DFT results

Li3SbTe4 (Amm2)
functional: PBE
volume: 26 Å³/atom

alpha-Ga<sub>4</sub>GeO<sub>8</sub>, at p = 6 GPa
functional: PBE
electron effective mass: 0.26 m_e

Ga<sub>2</sub>Y (P6/mmm)
functional: PBE
density of states at the Fermi level: 0.423 states/eV per atom
mean Fermi velocity: 6.466 10⁵ m/s

VTi<sub>2</sub>ZrS<sub>8</sub> (P2/m)
functional: LDA
remark: doubtful: it includes the strain energy of another functional's geometry
formation energy: -1.4 eV/atom

MoSeTe (P6<sub>3</sub>mc), -0.5% biaxial strain parallel to (0001)
functional: PBE+D3(BJ)
remark: without LO-TO splitting
highest zone-center phonon: 322 cm-1

Ti2N2O (Cmc21)
functional: PBE
electron effective mass: 0.95 m_e

PbGeSe<sub>3</sub> (P3m1), -1.5% biaxial strain parallel to (0001)
functional: r²SCAN+rVV10
remark: doubtful: it relaxed to a cell whose proportions differ from the given one's by over 8%
volume: 25 Å³/atom

Cd<sub>3</sub>Se<sub>2</sub>Te (Cmc2<sub>1</sub>), -1% biaxial strain parallel to (010)
functional: PBEsol
longest distance from Cd to its first shell of neighbours: 2.788 Å
strain normal to the (010) plane: 0.854 %

GaS, sheet, on the lattice of GaSe
functional: PW91
electron affinity: 4.8 eV

MnCrV<sub>2</sub>O<sub>6</sub> (P2<sub>1</sub>/m)
functional: PBE+U
formation energy: -2.3 eV/atom

Ga<sub>2</sub>NP (P-4m2)
functional: PET-OMAD-S (machine-learned potential)
volume: 15 Å³/atom

spinel V<sub>3</sub>O<sub>4</sub>, -1.2% biaxial strain parallel to (001)
functional: PBEsol
remark: doubtful: the cells may be in different spin or electronic states, so their differences needn't come from the stated change
shortest distance from V to its first shell of neighbours: 1.921 Å

NiPt<sub>2</sub>Co (I-4m2)
functional: PBEsol
Drude plasma energy (along c): 4.926 eV
resistivity times mean free path, ρλ (mean over directions): 7.096 10⁻¹⁶ Ω m²
resistivity times mean free path, ρλ (in the basal plane): 6.645 10⁻¹⁶ Ω m²
resistivity times mean free path, ρλ (along c): 8.212 10⁻¹⁶ Ω m²

Ge<sub>2</sub>VSbTe<sub>5</sub> (P3m1)
functional: LDA
magnetic moment: 0.2 μB/atom

B<sub>3</sub>PAsSb (Cm)
functional: PBEsol
remark: without LO-TO splitting
highest zone-center phonon: 761 cm-1

alpha-NaAlO2 (R-3m), -1.2% biaxial strain in the (0001) plane
functional: PBE
lattice constant a: 2.865 Å
lattice constant c: 16.14 Å
density: 3.559 g/cm³
mean distance to the nearest neighbour: 2.045 Å
shortest distance from O to its first shell of neighbours: 1.942 Å
longest distance from O to its first shell of neighbours: 1.942 Å
observed: NaAlO2 (α-NaFeO2 type, R-3m): density 3.61 g/cm³ (high-pressure form, synthesised at 110 kbar and 900 C); unstrained NaAlO2 (α-NaFeO2 type, R-3m): a = 2.868, c = 15.88 Å

K2TaNbO6 (R3m), -1.5% biaxial strain in the (11-20) plane
functional: LAK
calculated band gap: 2.6 eV
observed: unstrained KTa0.5Nb0.5O3 (alloy): band gap 3.6 eV

anti-NiAs-type niobium mononitride, [1-100] axis strained uniaxially by +1.6%
functional: AM05
density of states within about 0.2 eV of the Fermi level: 0.306 states/eV per atom
mean Fermi velocity: 4.161 10⁵ m/s

PSN (Pb<sub>2</sub>ScNbO<sub>6</sub>) (P4/mmm)
functional: PBEsol
formation energy: -2.3 eV/atom

NbLiS<sub>3</sub> (R3c), biaxially strained by -4.5% in the (0001) plane, cell otherwise fixed
functional: PBE
electron effective mass: 0.55 m_e

InCu<sub>2</sub>ScS<sub>4</sub> (I-4), +1.5% biaxial strain parallel to (100)
functional: MACE-MPA-0 (machine-learned potential)
energy relative to the unstrained cell: 1.293 meV/atom
mean in-plane stress, positive in tension: 0.636 GPa

SnSi2 (Imma), +3% shear strain between [100] and [001]
functional: PBE
density of states within about 0.2 eV of the Fermi level: 0.137 states/eV per atom
energy relative to the unstrained cell: 3.465 meV/atom
shear stress: 1.467 GPa

Pt<sub>3</sub>CoHf<sub>2</sub>Si<sub>4</sub> (P-4m2), +1.5% biaxial strain parallel to (001)
functional: MACE-MPA-0 (machine-learned potential)
volume: 15 Å³/atom

Re<sub>3</sub>S<sub>4</sub>Se<sub>2</sub>, sheet
functional: PBE
density of states within about 0.2 eV of the Fermi level: 0.408 states/eV per atom

In<sub>9</sub>V<sub>3</sub>Si (P6<sub>3</sub>/mmc)
functional: PBE
volume: 21 Å³/atom

AgLi<sub>4</sub>Br<sub>5</sub> (I4/mmm)
functional: PBE
electron effective mass: 0.39 m_e

zirconium orthosilicate (ZrSiO<sub>4</sub>) (Cmmm)
functional: LDA
static dielectric constant: 26
observed: ZrSiO4 (phase not stated): static permittivity 12 (293 K)

AuCu3O2 (R-3m), at 2.5 GPa
functional: PBE+D3(BJ)
remark: doubtful: it relaxed to a cell whose proportions differ from the given one's by over 8%
calculated smallest direct gap: 0.577 eV

Zn<sub>2</sub>Sc<sub>2</sub>CP<sub>2</sub> (P-6m2), -1.2% biaxial strain parallel to (0001)
functional: PBE
volume: 17 Å³/atom

Sr2GaVN4 (P4mm)
functional: PBEsol
lattice constant a: 3.804 Å
lattice constant c: 7.585 Å
density: 5.325 g/cm³
mean distance to the nearest neighbour: 2.028 Å

stannic oxide (SnO<sub>2</sub>), sheet, in the PtO<sub>2</sub> lattice
functional: PBEsol
calculated smallest direct gap: 3.731 eV

ordered W<sub>0.5</sub>Mo<sub>0.5</sub>O<sub>3</sub> (Pmm2), [001] axis strained uniaxially by +0.75%
functional: PBE+rVV10L+U
remark: doubtful
electron effective mass: 0.26 m_e